Calculated properties

Within transition-state theory on r²SCAN+rVV10, the reaction O-H* + O-Sn(OMe)3* → (O)2Sn(OMe)2* + MeOH (later ligand exchange; following O-H* + Sn(OMe)4 → O-Sn(OMe)3* + MeOH; the grafted Sn is bonded to one O and one OH of the surface) on OH-functionalized amorphous SiO2 (4.1 groups/nm²) (lateral cell size 1.45 nm²) (remark: this method missed its lab check on barriers; one patch of a glass that a learned potential made; the products lie above the transition state) is found to have a barrier-crossing rate constant at 100 °C expressed as log10(k/s⁻¹) of 6.9, a barrier-crossing rate constant at 200 °C expressed as log10(k/s⁻¹) of 8.1, a barrier-crossing rate constant at 300 °C expressed as log10(k/s⁻¹) of 8.9 and a barrier-crossing rate constant at 400 °C expressed as log10(k/s⁻¹) of 9.5.
Within transition-state theory on rev-vdW-DF2//r²SCAN+rVV10, the reaction Si-H* + PO(OMe)3 → Si-PO(OMe)2* + MeOH (ligand exchange on a hydrogen-ended surface) on dimerized silicon (100)-(2×1) with one Si–H bond per dimer atom (lateral cell size 1.18 nm²) (remark: not checked against measurements) is found to have a log10 of the rate constant (s⁻¹) for reaction from the adsorbed state at 100 °C of -21.2, a log10 of the rate constant (s⁻¹) for reaction from the adsorbed state at 200 °C of -14.0, a log10 of the rate constant (s⁻¹) for reaction from the adsorbed state at 300 °C of -9.4 and a log10 of the rate constant (s⁻¹) for reaction from the adsorbed state at 400 °C of -6.1.
The ligand transfer F* + SiCl2(CH3)2 → Cl* + SiFCl(CH3)2, which hands Cl to the added Zn atom (originally bonded to 5 F) on (110) ZnF2 with one additional ZnF2 unit (A = 1.65 nm² per surface cell) was studied in transition-state theory on RPBE//r²SCAN+rVV10 (remark: r2SCAN+rVV10 missed its lab check on barriers), where its log10 of the rate constant (s⁻¹) from the adsorbed state at 150 °C equals 2.7, its log10 of the rate constant (s⁻¹) from the adsorbed state at 250 °C equals 4.4 and its log10 of the rate constant (s⁻¹) from the adsorbed state at 350 °C equals 5.5.
Within transition-state theory on HSE06-D3(BJ)//r²SCAN+rVV10 with a ωB97M-V cluster correction, the etch step (*Ge)GeH2(OH) + HF(g) + H2O(g) → *GeH + GeH2F(OH)(g) + H2O(g) (HF breaking the last Ge-Ge back bond, with H2O as the proton's relay) on H-Ge(111) surface with each top Ge atom singly terminated (1.25 nm² slab model) (remark: r2SCAN+rVV10 missed its lab check on barriers; this method's largest rise lies between other states) is found to have a log10 of the rate constant in s⁻¹ for reaction from the adsorbed state at 25 °C of -15.0, a log10 of the rate constant in s⁻¹ for reaction from the adsorbed state at 250 °C of -3.5 and a log10 of the rate constant in s⁻¹ for reaction from the adsorbed state at 600 °C of 2.5.
The ligand transfer O* + TaF5 → O-TaF4* + F*, which hands F to a top Hf atom (originally bonded to 6 O) on clean (-111) facet of m-HfO2 (A = 1.31 nm² per surface cell) was studied in transition-state theory on r²SCAN+rVV10 (remark: not checked against measurements; a higher saddle may lie on the way), where its log10 of the rate constant (s⁻¹) from the adsorbed state at 150 °C equals 4.8, its log10 of the rate constant (s⁻¹) from the adsorbed state at 250 °C equals 6.1 and its log10 of the rate constant (s⁻¹) from the adsorbed state at 350 °C equals 7.0.
The etch step (*GeH)(*Si)2Si(OH) + HF(g) + HF(g) → (*GeH)(*Si)2SiF + HF(g) + H2O(g) (HF replacing OH, with a second HF as the proton's relay) on Si0.5Ge0.5(100), with OH on each dimer's Si and H on its Ge, on alternate sides of the row (at the Si that starts bonded to O at 1.66, Si at 2.35, Si at 2.36 and Ge at 2.47 Å, whose 1.66 Å bond breaks, 1.22 nm² cell) was studied in transition-state theory on rev-vdW-DF2//r²SCAN+rVV10 (remark: r2SCAN+rVV10 missed its lab check on barriers; one random arrangement of the alloy; the products lie above the transition state), where its log10 of the rate constant in s⁻¹ for reaction from the adsorbed state at 25 °C equals -2.3, its log10 of the rate constant in s⁻¹ for reaction from the adsorbed state at 250 °C equals 3.7 and its log10 of the rate constant in s⁻¹ for reaction from the adsorbed state at 600 °C equals 6.8.
Within transition-state theory on HSE06-D3(BJ)//r²SCAN+rVV10 with a CCSD(T) cluster correction, the reaction N-Ti(NMe2)3* + NH3 + NH3 → N-Ti(NH2)(NMe2)2* + HNMe2 + NH3 (co-reactant's ligand exchange; following N-H* + Ti(NMe2)4 → N-Ti(NMe2)3* + HNMe2; the grafted Ti is bonded to one NH of the surface) on β-Si3N4(0001) terminated with 6.0 NH2 and 6.0 NH groups per nm² (lateral cell size 1.50 nm²) (remark: r2SCAN+rVV10 missed its lab check on barriers) is found to have a log10 of the rate constant (s⁻¹) for reaction from the adsorbed state at 100 °C of -0.6, a log10 of the rate constant (s⁻¹) for reaction from the adsorbed state at 200 °C of 1.9, a log10 of the rate constant (s⁻¹) for reaction from the adsorbed state at 300 °C of 3.5 and a log10 of the rate constant (s⁻¹) for reaction from the adsorbed state at 400 °C of 4.6.
The reaction N-GaMe2* + NH3 + NH3 → N-GaMe(NH2)* + CH4 + NH3 (co-reactant's ligand exchange; following N-H* + GaMe3 → N-GaMe2* + CH4; the grafted Ga is bonded to one N and one NH2 of the surface) on (10-10)-oriented GaN functionalized with a single NH2 at every surface Ga site and a single H at every surface N site (lateral cell size 0.99 nm²) was studied in transition-state theory on r²SCAN+rVV10 (remark: this method missed its lab check on barriers; a higher saddle may lie on the way; a lower path may exist), where its log10 of the rate constant (s⁻¹) for reaction from the adsorbed state at 100 °C equals -19.0, its log10 of the rate constant (s⁻¹) for reaction from the adsorbed state at 200 °C equals -12.6, its log10 of the rate constant (s⁻¹) for reaction from the adsorbed state at 300 °C equals -8.5 and its log10 of the rate constant (s⁻¹) for reaction from the adsorbed state at 400 °C equals -5.6.
The reaction I* + H* → HI(g) (recombinative desorption) at the two atoms of one dimer (Ge-I and Sn-H) on Ge(001)-(2×1), bare except at the reaction site (lateral cell area of 2.56 nm²) was studied in transition-state theory on HSE06-D3(BJ)//r²SCAN+rVV10 (remark: r2SCAN+rVV10 missed its lab check on barriers; the products lie above the transition state), where its decadic logarithm of the kinetic constant for passing over the barrier, k in s⁻¹, at 300 °C equals 0.9, its decadic logarithm of the kinetic constant for passing over the barrier, k in s⁻¹, at 400 °C equals 2.8 and its decadic logarithm of the kinetic constant for passing over the barrier, k in s⁻¹, at 500 °C equals 4.1.
Within transition-state theory on RPBE//r²SCAN+rVV10, the reaction F* + BF2* → BF3 (ligand's removal by a reducing agent's fragment; following BF3 → BF2* + F*; the grafted B is bonded to two Co of the surface) on clean Co(0001) (lateral cell area of 0.84 nm²) (remark: not checked against measurements) is found to have a decadic logarithm of the kinetic constant for passing over the barrier, k in s⁻¹, at 100 °C of 7.4, a decadic logarithm of the kinetic constant for passing over the barrier, k in s⁻¹, at 200 °C of 8.5, a decadic logarithm of the kinetic constant for passing over the barrier, k in s⁻¹, at 300 °C of 9.3 and a decadic logarithm of the kinetic constant for passing over the barrier, k in s⁻¹, at 400 °C of 9.8.
The reaction (O)2AlEt* + H2O → (O)2Al(OH)* + C2H6 (co-reactant's ligand exchange; following O-H* + AlEt3 → O-AlEt2* + C2H6 and then O-H* + O-AlEt2* → (O)2AlEt* + C2H6; the grafted Al is bonded to two O and one OH of the surface) on hydroxylated α-Al2O3(0001) with 15.3 bridging OH/nm² (lateral cell area of 1.37 nm²) was studied in transition-state theory on r²SCAN+rVV10 (remark: this method missed its lab check on barriers), where its log10 of the rate constant in s⁻¹ from the adsorbed state at 300 °C equals 4.7 and its log10 of the rate constant in s⁻¹ from the adsorbed state at 400 °C equals 5.9.
The reaction N-H* + Ti(NMe2)4 → N-Ti(NMe2)3* + HNMe2 (first ligand exchange) on (10-10)-oriented AlN functionalized with a single NH2 at every surface Al site and a single H at every surface N site (lateral cell size 0.93 nm²) was studied in transition-state theory on HSE06-D3(BJ)//r²SCAN+rVV10 (remark: r2SCAN+rVV10 missed its lab check on barriers; other bonds change too; the products lie above the transition state), where its log10 of the rate constant (s⁻¹) for reaction from the adsorbed state at 100 °C equals 3.8, its log10 of the rate constant (s⁻¹) for reaction from the adsorbed state at 200 °C equals 5.5, its log10 of the rate constant (s⁻¹) for reaction from the adsorbed state at 300 °C equals 6.5 and its log10 of the rate constant (s⁻¹) for reaction from the adsorbed state at 400 °C equals 7.2.
Within transition-state theory on r²SCAN+rVV10, the reaction H2O → OH* + H* (dissociative adsorption) on W(110)-(2×1)-O surface (0.5 ML, threefold hollow sites) (lateral cell area of 1.13 nm²) (remark: this method missed its lab check on barriers) is found to have a log10 of the rate constant in s⁻¹ from the adsorbed state at 100 °C of 8.4, a log10 of the rate constant in s⁻¹ from the adsorbed state at 200 °C of 9.3, a log10 of the rate constant in s⁻¹ from the adsorbed state at 300 °C of 9.8 and a log10 of the rate constant in s⁻¹ from the adsorbed state at 400 °C of 10.2.
Within transition-state theory on rev-vdW-DF2//r²SCAN+rVV10, the reaction AsH2C(CH3)3(g) → AsHC(CH3)3* + H* (dissociative adsorption; AsHC(CH3)3 goes to the In atom and H to the Sb atom) at two bonded surface atoms (bare In and bare Sb) on InSb(110) clean surface (lateral cell area of 1.80 nm²) (remark: r2SCAN+rVV10 missed its lab check on barriers) is found to have a log10 of the rate constant in s⁻¹ from the adsorbed state at 300 °C of 2.5, a log10 of the rate constant in s⁻¹ from the adsorbed state at 400 °C of 4.0 and a log10 of the rate constant in s⁻¹ from the adsorbed state at 500 °C of 5.2.
The reaction SiH3* → SiH2* + H* (decomposition of an adsorbed fragment; the group's H moves to a surface Al atom that is two bonds from its site, and its Si atom bonds to a surface As atom that is three or more bonds from its site) at two bonded surface atoms (Al-SiH3 and As-H) on otherwise clean AlAs(110) (1.36 nm² cell) was studied in transition-state theory on RPBE//r²SCAN+rVV10 (remark: r2SCAN+rVV10 missed its lab check on barriers), where its barrier-crossing rate constant at 400 °C expressed as log10(k/s⁻¹) equals 4.8, its barrier-crossing rate constant at 550 °C expressed as log10(k/s⁻¹) equals 6.0 and its barrier-crossing rate constant at 700 °C expressed as log10(k/s⁻¹) equals 6.9.